Within r²SCAN, orthorhombic Pd2B [Pnnm] is found to have a shear modulus μ of 49 GPa and a Young's modulus (Y) of 136 GPa.